First-principles data

monoclinic W2MoSi6 (No. 12), -4.5% biaxial strain parallel to (001) / PET-OMAD-S (machine-learned potential) / energy relative to the unstrained structure 89.69 meV per atom / average in-plane stress (σ_xx + σ_yy)/2 (tensile > 0) -25.75 GPa
tetragonal Mn2Fe2CoNi3 (No. 99), +1.5% biaxial strain parallel to (001) / MEAM (force field) / energy relative to the unstrained structure 3.815 meV per atom / average in-plane stress (σ_xx + σ_yy)/2 (tensile > 0) 3.375 GPa
Sr3ZrTi2O9 (Cmmm), -2.25% biaxial strain in the (001) plane, other dimensions held / LDA / energy relative to the unstrained structure 20.55 meV per atom / average in-plane stress (σ_xx + σ_yy)/2 (tensile > 0) -12.21 GPa
trigonal SnGe3Si8 (No. 156), +1.2% biaxial strain parallel to (0001) / GFN1-xTB (tight binding) / energy relative to the unstrained structure 3.273 meV per atom / average in-plane stress (σ_xx + σ_yy)/2 (tensile > 0) 1.815 GPa
trigonal Se (No. 154), -0.5% biaxial strain parallel to (0001) / PBE+D3 / energy relative to the unstrained structure 0.089 meV per atom / average in-plane stress (σ_xx + σ_yy)/2 (tensile > 0) -0.107 GPa
Ga3As2Sb (Imm2), -3% biaxial strain in the (100) plane / r2SCAN / energy relative to the unstrained structure 21.43 meV per atom / average in-plane stress (σ_xx + σ_yy)/2 (tensile > 0) -4.662 GPa
RuAl2 (I4/mmm), -0.5% biaxial strain in the (001) plane / PBE / energy relative to the unstrained structure 0.719 meV per atom / average in-plane stress (σ_xx + σ_yy)/2 (tensile > 0) -1.599 GPa
TaNO (C2/m), -1% uniaxial strain along [010] / SevenNet-0 (machine-learned potential) / energy relative to the unstrained structure 1.010 meV per atom / axial stress under uniaxial loading (tensile positive) -2.325 GPa
orthorhombic Sn3SiO8 (No. 47), +2% biaxial strain parallel to (010), zero out-of-plane strain / PBE (remark: doubtful) / energy relative to the unstrained structure 13.75 meV per atom
rhombohedral ScCuO2, under +1.5% shear between [11-20] and [1-100] / PBEsol / energy relative to the unstrained structure 0.635 meV per atom / stress in shear 1.081 GPa
orthorhombic TaMo2ReS8 (No. 25), -0.5% biaxial strain parallel to (010) / PET-OMAD-S+D3(BJ) (machine-learned potential) / energy relative to the unstrained structure 0.824 meV per atom / average in-plane stress (σ_xx + σ_yy)/2 (tensile > 0) -1.550 GPa
Ru2Ni (C2/m), -1.5% biaxial strain in the (001) plane, other dimensions held / MACE-MPA-0 (machine-learned potential) / energy relative to the unstrained structure 12.19 meV per atom / average in-plane stress (σ_xx + σ_yy)/2 (tensile > 0) -10.55 GPa
trigonal Pd5Hg (No. 156), -1% biaxial strain parallel to (11-20) / SevenNet-0 (machine-learned potential) / energy relative to the unstrained structure 1.235 meV per atom / average in-plane stress (σ_xx + σ_yy)/2 (tensile > 0) -1.159 GPa
TiSi (Cmmm), -2.4% biaxial strain in the (100) plane / PBEsol (remark: doubtful) / energy relative to the unstrained structure 8.812 meV per atom
K5Cl3Br2 (R-3m), +2.4% shear strain between [0001] and [11-20] / PET-OMAD-S (machine-learned potential) / energy relative to the unstrained structure 0.739 meV per atom / stress in shear 0.309 GPa
tetragonal BaTiO3 (P4mm), +1.5% biaxial strain in the (001) plane, other dimensions held / PBEsol / energy relative to the unstrained structure 6.564 meV per atom / average in-plane stress (σ_xx + σ_yy)/2 (tensile > 0) 5.715 GPa